When AlMe2Cl adsorbed on bare Ru(10-10) (coverage 1.09 per nm², reacted: split into AlCH3 (on Ru), CH3 (on Ru) and Cl (on Ru), 1 Al-C and 1 Al-Cl bonds opened) is calculated with vdW-DF2 (remark: the same calculation in r2SCAN+rVV10 missed its lab check; counts from the monomer, though the vapour can be largely dimers; other products may be lower), the adsorption energy of the reacted state relative to the gas-phase molecule (negative if exothermic) is -2.07 eV.
We ran r2SCAN on r2SCAN+rVV10 geometries on the adsorbed product of the step O-H* + HfI4 → O-HfI3* + HI on hydroxylated m-HfO$_{2}$($\bar{1}$11) slab with 2.3 singly coordinated and 2.3 bridge-bonded OH groups per nm² of surface (adsorbate coverage of 0.76 per nm²) (remark: the product may have lower forms) and found that its adsorbate-induced vacuum level shift relative to the adsorbate-free surface is 1.00 eV.
When Sc_Ga at the (111) intrinsic stacking fault in GaN (F$\bar{4}$3m, no. 216) (q = 0) is calculated with r²SCAN (remark: not checked against measurements), the ΔE$_{seg}$ (site adjacent to the fault plane, nearest position, negative = segregation favored) is -0.096 eV and the change in fault energy per 1% of sites, estimated for a dilute random solid solution is -4.0 mJ/m².
When the F$_\text{O}$-V$_\text{Ga}$ associate in beta-Ga$_{2}$O$_{3}$ (C2/m, no. 12) (charge 0, spin 1, on the Ga site with 4 O at a mean 1.84 Å and the O site with 3 Ga at a mean 1.91 Å, about C1 symmetry) is calculated with PBEsol on HSE06 geometries, the sum of F atomic spin populations is 0.00 electrons, the sum of Ga atomic spin populations is -0.03 electrons and the sum of O atomic spin populations is 2.03 electrons.